Calculated properties

HSE06 run on OsCr3S4 (space group P-1, #2) finished: E_f = -0.04 eV/atom
r2SCAN run on Ni2Rh3Hf3B (space group P-62m, #189), neutral B-on-Ni antisite defect (BNi), calculated in a cell of 27 atoms finished: average outward displacement of the defect's nearest neighbors = -0.062 angstrom, largest displacement magnitude among host-lattice atoms = 0.117 angstrom
optB88-vdW run on theta-tantalum nitride (space group P-6m2, #187), (11-20) face, 4.4-Å-thick slab finished: E_vac − EF = 4.48 eV; vs measured: TaN (phase not stated): work function = 4.3 eV (film, approximate, gate metal)
HSE06 run on Ta5W2CN6 (space group P3m1), Ti substituting for W (site 2 of 2), 16.7% Ti finished: density of electronic states g(E) within roughly 0.4 eV on either side of the Fermi level = 0.201 states/eV per atom
r2SCAN run on PtAgCu5Al (space group R3m), Li substituting for Ag, 1 in 4 finished: length of lattice vector a = 4.154 angstrom, unit-cell parameter c = 20.71 angstrom, average bond length at the dopant site (14 nearest neighbors) = 2.728 angstrom, relative change in mean atomic volume = -1.136 %
HSE06 run on Cu3Ag2 (space group P4/mmm, #123), (1 0 0) face, 9.8-Å-thick slab finished: theoretical band gap = 0.00 eV
vdW-DF2 run on Cu4Sc3Si2 (space group P-62m, #189), (10-10) face, 16.4-Å-thick slab finished: density of electronic states g(E) within roughly 0.2 eV on either side of the Fermi level = 0.565 states/eV per atom
HSE06 run on chalcopyrite ZnSiP2 (space group I-42d) finished: theoretical largest gap near EF = 1.998 eV, theoretical occupied-unoccupied gap = 1.998 eV; vs measured: band gap = 2.1 eV (chalcopyrite)
PBEsol run on Ti5Al2C3 (space group R-3m), Ge substituting for Al, 1 in 8 finished: density of electronic states g(E) within roughly 0.4 eV on either side of the Fermi level = 0.336 states/eV per atom
HSE06 run on RuNbTa2 (space group Fm-3m, #225), (1 1 0) face, 6.8-Å-thick slab finished: density of electronic states g(E) within roughly 0.2 eV on either side of the Fermi level = 0.695 states/eV per atom
SOGGA run on W5Ta4 (space group P-3m1, #164), (10-10) face, 15.7-Å-thick slab (remark: doubtful: it includes the strain energy of another functional's geometry) finished: surface formation energy = 3.80 J/m2
PBEsol run on NbPt3 (space group P21/m), Al substituting for Pt (site 3 of 4), 1 in 24 finished: length of lattice vector a = 4.884 angstrom, length of lattice vector b = 5.505 angstrom, unit-cell parameter c = 9.332 angstrom, average bond length at the dopant site (12 nearest neighbors) = 2.785 angstrom, relative change in mean atomic volume = 0.049 %
r2SCAN run on Zr4Hf2Si3 (space group Amm2, #38) finished: volume = 19.5 A^3/atom
PBEsol run on ScYSb2 (space group P-3m1, #164) finished: volume = 27.2 A^3/atom
PBEsol run on Bi4Ca4RbKCs2 (space group I4mm, #107) finished: B0 = 17 GPa
HSE06 run on Pd2Rh5Ru (space group I4/mmm, #139), neutral vacancy on the Rh sublattice (VRh) (next to 8 Rh and 4 Ru), 32-atom cell, μi = μi(pure element) (remark: doubtful: it includes the strain energy of another functional's geometry) finished: E_form = 2.49 eV
HSEsol run on LiSbS (space group P21/m, #11), (1 0 0) face, 8.8-Å-thick slab finished: ionization energy = 4.97 eV
r2SCAN+rVV10 run on ScZr3In3 (space group P63/m), (0001) surface, 7.3 Å film finished: surface formation energy = 1.45 J/m2
PBEsol run on Zn2Cd4S5Te (space group Cm, #8), neutral vacancy on the Cd sublattice (VCd) (site 2 of 4), 24-atom cell, μi = μi(pure element) (remark: doubtful: it relaxed to a cell whose proportions differ from the given one's by over 8%) finished: E_form = 3.39 eV
mBEEF run on RuV3 (space group Fm-3m, #225) (remark: doubtful: it includes the strain energy of another functional's geometry) finished: E_f = -0.35 eV/atom
r2SCAN run on RhLa3Se2 (space group I4/mmm, #139), (1 1 0) face, 12.1-Å-thick slab finished: E_vac − EF = 2.65 eV
HSEsol run on V2Rh3 (space group Immm) finished: theoretical band gap = 0.00 eV
LDA run on Y2IrNi (space group Fm-3m) finished: density of electronic states g(E) within roughly 0.2 eV on either side of the Fermi level = 0.566 states/eV per atom, mean Fermi speed = 5.827 10⁵ m/s
MS-PBEl run on Cu6Ni5 (space group C2/m, #12), (0 0 1) face, 10.7-Å-thick slab finished: density of electronic states g(E) within roughly 0.2 eV on either side of the Fermi level = 1.107 states/eV per atom